{"compound": "Co2Ni2GeSi3", "space_group": "Pm", "system": "+0.8% equibiaxial strain in (001)", "method": "DFT (r2SCAN)", "density of states within about 0.2 eV of the Fermi level [states/eV per atom]": 0.342}
{"compound": "TiTaRu2", "space_group": "P4/mmm", "method": "DFT-PBE", "volume [Å³ per atom]": 15.2}